Calculated properties

[HISS] Sc_Hf near the a-HfO₂/a-InGaZn₄O₇ interface, 0.7 Å into the amorphous HfO2 from interface 1, at a site bonded to 5 O (remark: one site in one model; involves a charge at which the stack's own anions bond to each other; the same calculation in HSE06 missed its lab check): effective correlation energy U (charge 0) = -0.19 eV
[HSE06 ΔSCF on r²SCAN+rVV10 geometries] p(2×2) asymmetric-dimer reconstruction of clean Ge(100), N atom (in C8H24N4Ta; bonded to 2 C and Ta; N-C 1.45 to 1.46 Å, N-Ta 1.97 Å) of reacted Ta(NMe2)5 (split into C8H24N4Ta (on Ge) and C2H6N (on Ge)), coverage 0.78 per nm² (remark: not checked against measurements; other products may be lower): core-level N 1s binding-energy shift (relative to N bonded to 2 C and Ta in gaseous Ta(NMe2)5, a mean over 5 such atoms) = 0.69 eV